Compound  Symmetry  Theory  Calculated band gap [eV]
Na4HgP2  R-3m, No. 166  DFT-HSE06  1.60